DFT results

1. AlCuH4 (space group No. 65): PBE+D3(BJ) density of states within about 0.2 eV of the Fermi energy 0.020 states/eV per atom
2. Pd2Au3Ag (space group C2/m), -0.5% biaxial strain in the (001) plane: PBEsol density of states within about 0.2 eV of the Fermi energy 0.340 states/eV per atom, strain energy 0.584 meV atom⁻¹, average in-plane normal stress (+ tensile, − compressive) -1.344 GPa
3. BrFeMnP, nanosheet: LDA (VWN) density of states within about 0.2 eV of the Fermi energy 0.688 states/eV per atom, electron spin polarization in an energy window around E_F 47.68 %, largest on-site spin moment 2.290 Bohr magnetons
4. Mn4N (space group Pm-3m): PBE (remark: doubtful) density of states within about 0.2 eV of the Fermi energy 0.939 states/eV per atom, electron spin polarization in an energy window around E_F 56.00 %, largest on-site spin moment 3.697 Bohr magnetons; vs observed: ordered moment = 3.85 μB (perovskite type, for Mn, Mn(e) site, antiparallel to Mn(f))
5. C5HfNb2Ta2 (space group No. 160): rVV10 density of states within about 0.2 eV of the Fermi energy 0.291 states/eV per atom
6. OPb4Sb2 (space group No. 139): PBE (remark: doubtful) density of states within about 0.2 eV of the Fermi energy 0.137 states/eV per atom
7. TiCrSe3 (space group R3c): LDA density of states within about 0.2 eV of the Fermi energy 0.634 states/eV per atom, electron spin polarization in an energy window around E_F -34.13 %, largest on-site spin moment 2.410 Bohr magnetons
8. Sn2SSeTe2 (space group P3m1): r2SCAN+rVV10 density of states within about 0.2 eV of the Fermi energy 0.408 states/eV per atom